hexagonal ZnO (zinc oxide) in P6₃mc, WZ, [0001] tension, other σij = 0 by r2SCAN -> true stress at 1% elongation 1.45 GPa, true stress at 2.5% elongation 3.93 GPa, true stress at 5% elongation 8.26 GPa, true stress at 7.5% elongation 13.0 GPa, true stress at 10% elongation 18.1 GPa, true stress at 12.5% elongation 22.8 GPa
ionizing electron–Si₂H₃ collision producing SiH₂ + SiH⁺ + 2e in the gas phase, parent molecule: disilenyl radical by r2SCAN-D4//ωB97X-D3(BJ) (remark: not checked against measurements) -> Eth (thermochemical, 0 K) 11.00 eV
tetragonal Ti₂N (dititanium nitride) in P4₂/mnm, C at a vacancy trap on the Ti sublattice by RPBE on rescaled r2SCAN geometries (remark: not checked against measurements; the lowest interstitial has a host atom off its site, which may take a high barrier to reach; in the undisturbed crystal it would dissolve less, bind to vacancies much more strongly and perhaps move faster) -> log10 of the vacancy concentration per host atom required to trap 50% of the C at 100 °C -2.2, log10 of the vacancy concentration per host atom required to trap 50% of the C at 400 °C -1.2, log10 of the vacancy concentration per host atom required to trap 50% of the C at 800 °C -0.8
4H-silicon carbide, Si self-interstitial (Siᵢ), spin magnetic moments of 1 and 0 μB in charge states +1 and 0, respectively by DD-r2SCAN (remark: a lower state was found; one charge is never the lowest (negative U); such values missed their lab check) -> vertical transition energy for radiative electron capture, initial charge state +1 1.08 eV, Franck-Condon photoionization energy for electron release from charge 0 1.94 eV, Eem for hole capture at q = 0 (vertical, if radiative) 1.56 eV, vertical excitation energy from the VBM to the defect level, initial charge state +1 2.42 eV